| compound | symmetry | system | method | remark | harmonic mean of the directional hole effective masses [m_e] |
|---|---|---|---|---|---|
| Cd1 F1 H3 Mg1 | Amm2 | - | r²SCAN | - | 0.698 |
| Co1 Li1 O1 Se1 | R3m | under an applied pressure of 6 GPa | PBE+U | doubtful | 2.926 |